First-principles data

crystal; symmetry; functional; calculated bandgap energy [eV]
LaZnAlP2O; R3m; HSE06; 2.17
Hg9Sc2Ge4F24; P-3; r2SCAN+D4; 0.00
MgInGaTe2Se2; P1; HSE06; 2.07
WFeSi; F-43m; HSE06; 0.58
ReO3-type iron trifluoride; Pm-3m; r2SCAN+U; 4.29
aluminium orthoborate; Cc; HSE06; 7.50
MgNi3O7; R-3; r2SCAN; 1.38
TlBiW2O8; C2/c; r2SCAN+rVV10; 2.91